gas-phase ligand exchange between ZrF4 and Si2H6 to form ZrHF3 and SiH3SiH2F / PW6B95-D3(BJ)//ωB97X-D3(BJ) (remark: not checked against measurements) / enthalpy change of the reaction at 298 K: 103.7 kJ mol⁻¹